{"formula": "CsCdAs", "sg": "P63/mmc", "xc": "r²SCAN", "G [GPa]": 18, "Young's modulus (Y) [GPa]": 43}
{"formula": "MgAl6As4Se4", "sg": "I-42m", "xc": "HSE06", "calculated bandgap energy [eV]": 2.5}
{"formula": "LiPtZn2", "sg": "Fm-3m", "xc": "r²SCAN+rVV10", "volumetric mass density [g/cc]": 10.18, "energy above the lowest-energy combination of other phases [meV per atom]": -49, "cohesive energy [eV atom⁻¹]": 3.35, "N(EF) [per eV per atom]": 0.28}
{"formula": "Na2Li4Ti3Cl18", "sg": "R-3", "xc": "r²SCAN+rVV10", "formation energy from the elements [eV atom⁻¹]": -2.0}